First-principles data

When O5 Pb2 W1 in P2$_{1}$/c, No. 14 is calculated with r2SCAN+rVV10, the bulk modulus is 35 GPa.
When NaInP2Se6 in Fdd2 (wavelength: 213, thickness: 1000, diameter: 30, bias: 2, gap: HSE06, bands: semilocal) is calculated with HSE06, with r2SCAN's spin-orbit correction, the calculated band gap in the photodiode is 2.44 eV.